Calculated properties

[PBEsol+D3] Ba2BiSbO6 (Fm-3m), +2.4% biaxial strain in the (001) plane: orientationally averaged effective hole mass (harmonic average) = 0.661 mₑ, ΔE vs. the undeformed cell = 16.33 meV per atom, mean in-plane normal stress in the tension-positive convention = 6.488 GPa